Computed values

HSE06 predicts that Al3 Pd5 (Cmmm, orthorhombic) has a density of states N(E) averaged over approximately EF ± 0.2 eV of 0.276 states/eV per atom. optB88-vdW predicts that TiNbGe (Pmmn) (on the lattice of TiMoGe) has a density of states N(E) averaged over approximately EF ± 0.2 eV of 0.740 states/eV per atom. rVV10 predicts that S3 Se3 V2 Zr1 (P3m1, trigonal) has a density of states N(E) averaged over approximately EF ± 0.2 eV of 0.519 states/eV per atom, a spin polarization near EF of 73.95 % and a highest spin moment of any atom of 1.173 Bohr magnetons. r2SCAN-L predicts that 1T-PdSe2 (P-3m1) (at 20 GPa) has a density of states N(E) averaged over approximately EF ± 0.2 eV of 0.412 states/eV per atom and an average Fermi velocity of 6.248 10⁵ m/s. r2SCAN predicts that C2 Mg1 Sn1 Ti4 (P-6m2, hexagonal) has a density of states N(E) averaged over approximately EF ± 0.2 eV of 0.427 states/eV per atom. PBEsol predicts that Ba2 Cu1 Mo1 N1 (P4/mmm, tetragonal) has a density of states N(E) averaged over approximately EF ± 0.2 eV of 0.716 states/eV per atom, a spin polarization near EF of -35.85 %, a GH of 25.60 GPa, a VRH Young's modulus of 66.29 GPa, an elastic modulus C11 of 89.10 GPa and an elastic modulus C12 of 9.97 GPa. LDA predicts that C1 Hf6 N1 O1 (P312, trigonal) has a density of states N(E) averaged over approximately EF ± 0.2 eV of 0.667 states/eV per atom. HSE06 gives Co1 Pt2 Sn1 (P4/mmm, tetragonal) (remark: not the ground state; doubtful: the run may have ended in a false, metastable or unconverged electronic or spin state) a density of states N(E) averaged over approximately EF ± 0.2 eV of 0.226 states/eV per atom, a spin polarization near EF of 12.51 % and a highest spin moment of any atom of 1.965 Bohr magnetons. PBEsol gives C54 titanium disilicide (+1.6% biaxial strain parallel to (100), zero out-of-plane strain) a density of states N(E) averaged over approximately EF ± 0.2 eV of 0.381 states/eV per atom, a ħω_p (directional average) of 5.044 eV, a ρ0λ averaged over transport directions of 12.30 10⁻¹⁶ Ω m², a strain energy per atom of 8.686 meV/atom and a mean in-plane stress σ∥ (positive = tensile) of 6.018 GPa. In experiments on unstrained TiSi2 (Fddd), the plasma energy is 4.2 eV (optical). LDA gives Pt1 S4 Se2 Ti2 (P3m1, trigonal) a density of states N(E) averaged over approximately EF ± 0.2 eV of 0.288 states/eV per atom. PBEsol gives Ge2 Pd1 Zr1 (P4/nmm, tetragonal) (with the lattice vectors of ZrAuGe2) (remark: doubtful) a density of states N(E) averaged over approximately EF ± 0.2 eV of 0.592 states/eV per atom. r2SCAN gives F6 Fe1 Nb1 (Fm-3m, cubic) (remark: doubtful: the cells may be in different spin or electronic states, so their differences needn't come from the stated change) a density of states N(E) averaged over approximately EF ± 0.2 eV of 0.597 states/eV per atom and a highest spin moment of any atom of 3.696 Bohr magnetons. r2SCAN predicts that Ru1 W3 (Pm-3n, cubic) has a density of states N(E) averaged over approximately EF ± 0.2 eV of 0.992 states/eV per atom. HSE06 predicts that Ag1 Ga1 Sn1 (Fmmm, orthorhombic) has a density of states N(E) averaged over approximately EF ± 0.2 eV of 0.336 states/eV per atom. WC gives Au1 Ca4 (Pm-3m, cubic) a density of states N(E) averaged over approximately EF ± 0.2 eV of 1.054 states/eV per atom. r2SCAN+SOC predicts that TaSi (Pnma) (+1% uniaxial strain along [001]) has a density of states N(E) averaged over approximately EF ± 0.2 eV of 0.467 states/eV per atom, a strain energy per atom of 1.613 meV/atom and a uniaxial stress (tension positive) of 3.349 GPa.